formula & symmetry & case & experiment & functional & remark & ω$_{max}$(Γ) [cm-1] \\
\hline
NiGaP & F-43m & on the lattice of NiAlP & - & LDA & without LO-TO splitting & 262 \\
TiPtZn & No. 63 & - & - & PBEsol & without LO-TO splitting & 265 \\
WSi & No. 198 & fixed CrSi cell & - & HSE12s & without LO-TO splitting & 604 \\
CrFeCoSn & No. 216 & - & - & HSE06 & doubtful: the result may have an error that comes from the set-up or the analysis; without LO-TO splitting & 251 \\
Ca$_2$CdSeO$_6$ & No. 146 & fixed Ca$_2$CdTeO$_6$ cell & - & r2SCAN & without LO-TO splitting & 637 \\
Ag$_2$VPO$_6$ & No. 12 & +1% (010) biaxial strain & - & PBEsol & without LO-TO splitting & 1028 \\
ramsdellite titanium dioxide & No. 62 & pressure: 5 GPa & TiO2 (rutile, P42/mnm) at ambient pressure: highest zone-centre phonon = 826 cm⁻¹ (single crystal, B2g mode) & PET-OMAD-S (machine-learned potential) & without LO-TO splitting & 884 \\
Ba3MgO & Pm-3m & +1% biaxial strain in the (001) plane & - & LDA & without LO-TO splitting & 182 \\
Zr$_3$S$_2$Se$_4$ & No. 164 & - & - & LDA & without LO-TO splitting & 328 \\
CaSn$_2$ & No. 164 & uniaxially strained by +4.5% along [11$\bar{2}$0] & - & PBEsol & without LO-TO splitting & 162 \\
Ag$_7$Pt & No. 225 & - & - & PBEsol & without LO-TO splitting & 190 \\
PdAuAgIn2 & P3m1 & on the lattice of NiAuAgIn2 & - & PBEsol & without LO-TO splitting & 198 \\
dicobalt carbide & No. 58 & - & - & PBEsol & without LO-TO splitting & 710 \\
Zn5STe4 & Imm2 & - & - & r2SCAN & without LO-TO splitting & 294 \\
BaCaSnBi & Pmmm & - & - & PBEsol & without LO-TO splitting & 142 \\
Ca$_4$SeTe$_3$ & No. 65 & - & - & LDA & without LO-TO splitting & 247 \\
CuAlF$_5$ & No. 71 & - & - & MACE-MPA-0 (machine-learned potential) & without LO-TO splitting & 657 \\
AgRhS2 & R3m & - & - & PBEsol & without LO-TO splitting & 389 \\
W$_2$Co$_3$Al & No. 65 & -3.6% equibiaxial strain in (001), other strain components zero & - & r2SCAN & without LO-TO splitting & 499 \\
K$_2$NaInF$_6$ & No. 87 & - & - & revPBE0 & without LO-TO splitting & 494 \\
LaSbO$_3$ & No. 160 & - & - & PBEsol & without LO-TO splitting & 653 \\
PtSiGe & No. 31 & - & - & r2SCAN & without LO-TO splitting & 392 \\
Na$_2$MgZrSe$_4$ & No. 10 & - & - & r2SCAN & without LO-TO splitting & 274 \\
In$_4$P$_3$As & No. 156 & uniaxially strained by +0.8% along [0001] & - & r2SCAN & without LO-TO splitting & 328 \\
Rb$_2$NaLiZn$_2$Se$_4$ & No. 21 & - & - & PBEsol & without LO-TO splitting & 390 \\
TaNb$_2$Au$_6$Ga$_3$ & No. 65 & - & - & PET-OMAD-S (machine-learned potential) & without LO-TO splitting & 188 \\
Ba$_2$YZrO$_6$ & No. 12 & - & - & MACE-MPA-0 (machine-learned potential) & without LO-TO splitting & 664 \\
BaHfSb$_2$ & No. 166 & fixed BaHfAs$_2$ cell & - & HSE06 & without LO-TO splitting & 190 \\
LaCoNiB$_2$ & No. 119 & - & - & PBEsol & without LO-TO splitting & 578 \\
Ti$_7$MnGe$_4$ & No. 12 & -0.8% (001) biaxial strain & - & PBEsol & without LO-TO splitting & 368 \\
γ''-NbNi$_3$ & - & uniaxially strained by +0.5% along [110] & - & PET-OMat-S (machine-learned potential) & without LO-TO splitting & 238 \\
LiNbO3-type ZnGeO3 & R3c & +1.8% shear strain between [1-100] and [11-20] & - & PBEsol & without LO-TO splitting & 715 \\